Computed values

Within r²SCAN shifted to the HSE06 gap, lithium copper palladium chloride (LiCuPdCl6) (P4_2nm, no. 102) is found to have a n⊥c (λ = 589 nm) of 2.03 and a refractive index nc at 589 nm of 3.11. Within r²SCAN shifted to the HSE06 gap, triclinic potassium dichromate(VI) is found to have a 589 nm refractive index for polarization 33° off the c-axis of 1.91, an index of refraction at 45° to the b-axis for a wavelength of 589 nm of 1.96 and an index of refraction at 54° to the a-axis for a wavelength of 589 nm of 2.00.